Calculated properties

ZrCl4 [I-42m], under 4 GPa pressure by HSE06+D3 → lattice constant a 5.031 Å, lattice constant c 10.13 Å, density 3.018 g/cm³, mean distance to the nearest neighbour 2.302 Å, shortest distance from Cl to its first shell of neighbours 2.302 Å, longest distance from Cl to its first shell of neighbours 2.302 Å; vs measured: ZrCl4 (P2/c) at ambient pressure: density = 2.8 g/cm³ (298 K)
FeNi3Al4 [P4/mmm], -1.2% biaxial strain in the (100) plane by PET-OMAD-S (machine-learned potential) → lowest optical phonon at the zone centre (negative if imaginary) 122.5 cm⁻¹
Y4Te3S4 [C2/m], +3.6% shear deformation between [100] and [010] by LAK → calculated smallest direct gap 1.892 eV
LiZr2Mg2 [I4/mmm] by HSE12 (remark: doubtful: it relaxed to a cell whose proportions differ from the given one's by over 8%; without LO-TO splitting) → highest zone-center phonon 443 cm⁻¹